L12 AuPd3 (Pm-3m), (111) slab, 4.5 Å thin film
functional: PBEsol
work function: 5.44 eV

Mn-Ga compound MnGa, (101)-cut slab, film thickness ~9 Å, {111}-oriented with respect to the parent cubic axes, Al in place of the outermost Ga
functional: PBEsol
work function: 4.53 eV

hcp Cu, (0001) slab, 12.5 Å thin film
functional: PBE
work function: 4.84 eV
experiment: Cu (Fm-3m): work function = 4.48 eV

ordered Nb0.5Ta0.5 (Cmmm), (100) slab, 4.9 Å thin film
functional: PBEsol
work function: 3.74 eV